{"compound": "GaBSb2", "space_group": "P3m1", "system": "(11-20) surface, 4.0 Å film", "method": "PBE+D3", "E_vac − E_VBM [eV]": 4.82}
{"compound": "AlBN2", "system": "(11-20) film, about 7 Å thick", "method": "HSE06@PBE", "theoretical minimum direct energy gap [eV]": 3.676}
{"compound": "trigonal SnGe2", "space_group": "P3m1", "system": "neutral germanium vacancy (next to 4 Ge), 24 atoms per supercell", "method": "SCAN", "electronic DOS in a window of about ±0.4 eV centered on the Fermi energy [states/eV per atom]": 0.234}
{"compound": "wurtzite cadmium telluride(10-10) slab", "space_group": "P6_3mc", "system": "15.7 Å slab", "method": "GGA-PBE", "remark": "doubtful: it includes the strain energy of another functional's geometry", "surface energy γ [J/m^2]": 0.17}
{"compound": "hexagonal close-packed nickel(0001) slab", "system": "8.0 Å slab", "method": "vdW-DF-C09", "electronic DOS in a window of about ±0.2 eV centered on the Fermi energy [states/eV per atom]": 1.978, "spin polarisation in the vicinity of the Fermi level [%]": -82.71, "highest spin magnetic moment among all atomic sites [Bohr magnetons]": 0.664}
{"compound": "rhombohedral Ga4Al3As7", "space_group": "R3m", "system": "neutral gallium vacancy (site 3 of 4), 56-atom cell, chemical potentials of the pure elements", "method": "GGA-PBEsol", "remark": "doubtful", "defect formation energy [eV]": 3.16}
{"compound": "hcp Pb", "space_group": "P63/mmc", "system": "(0001) surface, 11.7 Å film", "method": "r²SCAN", "remark": "doubtful: it includes the strain energy of another functional's geometry", "surface energy γ [J/m^2]": 0.23, "measured": "Pb (Fm-3m): mean surface energy = 0.56 J/m² (generally measured just below the melting point)"}
{"compound": "Cu3Al", "space_group": "Pmmn", "system": "(100) surface, 4.2 Å film", "method": "r²SCAN", "surface energy γ [J/m^2]": 1.46}
{"compound": "hexagonal SnGe3", "space_group": "P6_3mc", "system": "neutral fluorine interstitial, 32 atoms per supercell", "method": "GGA-PBE", "electronic DOS in a window of about ±0.4 eV centered on the Fermi energy [states/eV per atom]": 0.127}
{"compound": "Au", "space_group": "Im-3m", "system": "Mn substituting for Au, 1 in 32", "method": "GGA-PBEsol", "electronic DOS in a window of about ±0.4 eV centered on the Fermi energy [states/eV per atom]": 0.476}
{"compound": "orthorhombic HfTi3CN", "space_group": "Amm2", "system": "neutral hafnium vacancy, 24-atom cell, chemical potentials of the pure elements", "method": "GGA-PBEsol", "defect formation energy [eV]": 4.82}
{"compound": "FeB-type manganese monoboride(001) slab", "system": "8.1 Å slab", "method": "GGA-PBEsol", "remark": "doubtful", "electronic DOS in a window of about ±0.2 eV centered on the Fermi energy [states/eV per atom]": 0.667}